First-principles data

monoclinic ZrO₂, Sn replacing Zr, net spin 1 μB at charge +1 and 0 μB at charge 0
functional: DD-r2SCAN
remark: the host itself traps this carrier about as well
transition level above valence band (+1/0): 0.69 eV
transition level below conduction band (+1/0): 5.32 eV